{"compound": "amorphous SiO2 with 4.1 OH per nm²", "system": "bis(ethylcyclopentadienyl)ruthenium adsorbed on a full inhibitor layer of 1,3-dimethylimidazol-2-ylidene (bound by IMe + H* → C5H9N2*; 0.7 per nm²), 1.45 nm² cell", "method": "transition-state theory on rev-vdW-DF2//r2SCAN+rVV10", "remark": "not checked against measurements; one patch of a glass that a learned potential made; the slab has a lower form; with estimated vibrations", "Arrhenius desorption activation energy of the intact molecule at 250 °C [eV]": 0.88, "log10 k_des (k_des in s⁻¹) for desorption of the intact molecule at 150 °C": 7.7, "log10 k_des (k_des in s⁻¹) for desorption of the intact molecule at 250 °C": 9.7, "log10 k_des (k_des in s⁻¹) for desorption of the intact molecule at 350 °C": 11.1}
{"compound": "titanium disilicide", "space_group": "Cmcm, orthorhombic", "system": "bound O–vacancy pair, with the vacancy on the Si site,, lowest-energy Si site, O coordinated by 1 Si and 2 Ti, vacancy formation energy included, O from H2O with H2 released, Si referenced to the pure element", "method": "RPBE on rescaled r2SCAN geometries", "remark": "not checked against measurements", "heat of solution without zero-point correction [eV]": 1.63, "ZPE-corrected solution energy (ZPE from r2SCAN) [eV]": 1.41}
{"compound": "gaseous RuH(CO)", "system": "name: carbonylhydridoruthenium", "method": "r2SCAN-D4//ωB97X-D3(BJ)", "remark": "not checked against measurements", "vertical ionisation energy (VIE) [eV]": 8.22, "adiabatic ionisation potential (AIP) [eV]": 8.16, "vertical first electron affinity [eV]": 0.92}
{"compound": "indium gallium oxide (amorphous, 1 In per 5 Ga)", "system": "hydroxyl's H at interstitial H (charge +1)", "method": "HSE06 on r2SCAN geometries", "remark": "such values missed their lab check, which had only other elements; a learned potential made the glass; some sites include a lasting rearrangement of the glass", "site-averaged ²H NMR quadrupolar coupling magnitude C_Q (8 sites) [MHz]": 0.244, "lower end of the range of ²H C_Q magnitudes at 8 sites [MHz]": 0.197, "magnitude of the ²H NQCC C_Q, highest of 8 sites [MHz]": 0.292, "1σ dispersion in the magnitude of C_Q (e²qQ/h) for ²H over 8 sites [MHz]": 0.033, "size of the quadrupole coupling C_Q of ²H (mean over the 4 sites where its O is bonded to 2 Ga) [MHz]": 0.241, "²H quadrupole coupling e²qQ/h (C_Q), average magnitude over the 3 sites with the H-bearing O bonded to 1 In and 1 Ga [MHz]": 0.243}
{"compound": "amorphous Ga-Zn oxide (Ga:Zn = 5:1)", "system": "O atom (bonded to 3 Ga; 3.95 Å from the defect) at an O vacancy (charge +2; the missing O was bonded to 2 Ga and 2 Zn; nearest metals Ga at 2.2 Å, Ga at 2.4 Å, Zn at 2.5 Å, Zn at 2.7 Å and Ga at 3.0 Å)", "method": "LAK on r2SCAN geometries", "remark": "such values missed their lab check; a learned potential made the glass; includes a lasting rearrangement of the glass", "¹⁷O quadrupole coupling constant (C_Q) [MHz]": 4.73}
{"compound": "free-standing (110) film of 10 cation layers cut from zinc blende (F-43m) ZnO", "system": "clean slab, indexed to a 4.5 × 4.5 × 4.5 Å bulk cell", "method": "r2SCAN+rVV10", "remark": "not checked against measurements", "mean bond distance from surface O to its 3 nearest-neighbor cations [angstrom]": 1.89, "average Bader charge of 3-fold coordinated surface O [e]": -1.21}
{"compound": "gas-phase reaction PbEt2 → PbHEt + C2H4", "method": "r2SCAN-D4//PBE0-D3(BJ)", "remark": "not checked against measurements", "enthalpy change of the reaction at 298 K [kJ/mol]": 107.6}
{"compound": "BF3 adsorbed on TiN(111), with a full layer of NH in the places of the next N", "system": "coverage 1.08 per nm², intact", "method": "r2SCAN+rVV10", "remark": "an idealized termination", "net charge of the adsorbed species by Bader partitioning [e]": -0.12, "work function shift upon adsorption [eV]": 1.89}
{"compound": "gas-phase dissociation AlCl3(AsH3)⁺ (in loosely held pieces) → AlCl2(AsH3) + Cl⁺", "method": "ωB97M-V//ωB97X-D3(BJ)", "remark": "not checked against measurements; DFT may falsely share the charge between the ion's pieces", "ΔE_diss(0 K) [eV]": 8.52}
{"compound": "La-substituted Ga0.75Sc0.25N in the zinc blende structure, with a La cation site fraction of 12.5%", "system": "unstressed, disorder represented by a single Ga30Sc12La6N48 quasirandom cell", "method": "HSE06 on r2SCAN+rVV10 geometries", "remark": "not checked against measurements", "total energy relative to the wurtzite structure [meV per formula unit]": 61.3}
{"compound": "bare Pt(111)", "system": "reaction Ru(PhEt)(Et-chd) → C16H21Ru* + H* (by C-H scission; Ru(PhEt)(Et-chd) = (1-ethyl-1,4-cyclohexadiene)(ethylbenzene)ruthenium), 1.07 nm² cell", "method": "RPBE//r2SCAN+rVV10", "remark": "not checked against measurements; its electronic state is in doubt", "energy of the adsorbed products relative to the separated reactants, with surface annealing [eV]": 0.81}
{"compound": "ZrPdGe", "space_group": "Pnma, orthorhombic", "system": "geometry optimized at the r²SCAN level, axis convention b < a < c", "method": "r2SCAN + SOC", "remark": "its Fermi surface is small, so slight doping could change this greatly", "Sharvin conductance per unit area through the (111) plane [×10¹⁵ S/m²]": 0.0452}
{"compound": "interstitial N at the Σ5(210)[001] STGB in CsCl-type NiAl", "system": "solute coverage of 2.73 nm⁻²", "method": "r2SCAN", "minimum N-Al distance [angstrom]": 1.87, "minimum N-Ni distance [angstrom]": 2.03, "QTAIM (Bader) atomic charge of the N solute [e]": -2.42, "expansion normal to the boundary relative to the clean boundary [angstrom]": 0.13}
{"compound": "HCl_ads on molybdenum (321)", "method": "rev-vdW-DF2", "remark": "this method missed its lab check on binding energies; some starts fell apart, so it may be short-lived", "harmonic free energy of adsorption at 10 Pa and 200 °C [eV]": 0.60, "harmonic free energy of adsorption at 10 Pa and 300 °C [eV]": 0.81, "harmonic free energy of adsorption at 10 Pa and 400 °C [eV]": 1.01}
{"compound": "rhodium", "space_group": "Fm-3m, cubic", "system": "(112) surface, off-cut from (111), not reconstructed", "method": "r2SCAN+rVV10 on rescaled PBEsol geometries", "remark": "not checked against measurements", "vacuum work function [eV]": 4.90, "expt.": "Rh (fcc, Fm-3m): work function 4.8 eV (photoelectric)"}
{"compound": "Al_Ru defect in an MIM stack of amorphous SiO2 between Ru(0001) electrodes with an excess of 1.1 O/nm²", "system": "at interface 1 in the electrode's terminating plane, bound to 1 O + 9 Ru, defect density 10.5×10¹³ per cm²", "method": "HSE06", "remark": "one site in one model; run without spin; only its sign was checked against measurements", "electron barrier shift (positive for an increase in effective work function) [eV]": -0.09}